Calculated properties

r2SCAN+rVV10 predicts that the reaction PH2(tBu) → C4H10P* + H* (by P-H scission, with the H going to the surface's O, opening one of the surface's Si-O bonds; PH2(tBu) = (tert-butyl)phosphine) on dried amorphous SiO$_2$ surface exposing strained Si sites (free OH density 1.4 nm⁻²) (1.45 nm² supercell) (remark: not checked against measurements; one patch of a glass that a learned potential made; the slab has a lower form) has a reaction energy (from the separated reactants to the adsorbed products) of -1.36 eV.
LAK on r2SCAN geometries gives an O atom (bonded to 1 In and 2 Ga; 3.75 Å from the defect) at interstitial H (charge +1; as a hydroxyl; nearest metals Ga at 2.5 Å, In at 2.8 Å, In at 2.9 Å, In at 3.0 Å and In at 3.0 Å) in low-density a-InGaZnO$_4$ (ρ = 4.75 g/cm³) (remark: such values missed their lab check; a learned potential made the glass; includes a lasting rearrangement of the glass) a quadrupole coupling C_Q of ¹⁷O of 4.60 MHz.